DFT results

Q: What does r2SCAN + T-matrix and Boltzmann transport give for phosphorus at the aluminum position (P(Al)) in α-Al2O3 (q = +2, defect density 1×10²⁰ cm⁻³, without phonon-carrier scattering) (remark: this method missed its lab check on dopants that give free carriers; the defect's scattering is probably a little low)?
A: The average inverse phonon lifetime due to defects at 2 THz is 0.18 ns⁻¹, the average inverse phonon lifetime due to defects at 3 THz is 1.1 ns⁻¹, the average inverse phonon lifetime due to defects at 4 THz is 4.3 ns⁻¹, the average inverse phonon lifetime due to defects at 6 THz is 63 ns⁻¹, the average inverse phonon lifetime due to defects at 8 THz is 100 ns⁻¹ and the average inverse phonon lifetime due to defects at 12 THz is 130 ns⁻¹.

Task: estimate the r2SCAN + SOC result for HfIr3 (space group Pm-3m) (remark: not checked against measurements).
Answer: ρ₀λ product (constant mean free path approximation) 8.99 ×10⁻¹⁶ Ω m²

Q: What does binary-encounter-Bethe (BEB) theory on Hartree-Fock orbitals with an ωB97M-V threshold give for gaseous MoOF2 (name: difluorooxomolybdenum) (remark: not checked against measurements; Hartree-Fock's electronic state may differ from DFT's)?
A: The σ_ion (total, electron impact, 100 eV) is 6.86 Å², the σ_ion (total, electron impact, 200 eV) is 6.24 Å², the σ_ion (total, electron impact, 500 eV) is 4.09 Å² and the σ_ion (total, electron impact, 1000 eV) is 2.59 Å².

Q: What does B3LYP-D4/C-PCM give for the first transition state in the aqueous cleavage of the Si-O bond of SiF2-O in the ring SiF2O(SiH2O)2 (a cluster model of strained SiO2) by HF (3 further explicit waters, etchant at 1 mol/L, associative path; at this point: Si-F forms and 2 H transfers)?
A: The interatomic distance r(Si-O) for the bond to the departing group is 1.634 Å, the absolute value of the imaginary frequency is 198 cm⁻¹, the d(Si–F) of the forming bond is 2.266 Å and the angle between the incoming and leaving groups at the reaction center is 81 °.

Q: What does PBE0-D3(BJ)//ωB97X-D3(BJ) give for gaseous WI (name: tungsten monoiodide) (remark: not checked against measurements; includes a large, rough spin-orbit shift; probably a little low, as the bonds to iodine come out too short)?
A: The VEA is 1.38 eV.

Q: What does DFT-r2SCAN give for an In atom (bonded to 6 O; 2.75 Å from the defect) at interstitial H (charge +1; as a hydroxyl; nearest metals Zn at 2.2 Å, Zn at 2.6 Å, In at 2.6 Å, In at 2.7 Å and In at 2.8 Å) in amorphous multicomponent oxide with In, Ga and Zn cations in a mole ratio of 4:2:3 (remark: such values missed their lab check, which had only other elements; a learned potential made the glass)?
A: The indium-115 quadrupolar coupling C_Q is -184 MHz and the quadrupole asymmetry parameter η is 0.70.

Task: estimate the RPBE on rescaled PBEsol geometries result for an unsupported nanowire of diameter 1.74 nm with its axis along [100], made of cubic CoAl (space group Pm-3m, no. 221) (Al30Co30 per period, 60 atoms in total) (remark: this method missed its lab check on elements' work functions).
Answer: work function Φ 4.23 eV

Q: What does ωB97X-D3(BJ) give for gaseous In(O2CH)2⁺ (singlet, cation of: bis(formato)indium)?
A: The In(center)–O(ligand) distance is 2.111 Å, the smallest O–In–O bond angle is 62 ° and the widest angle at indium between two In–O bonds is 137 °.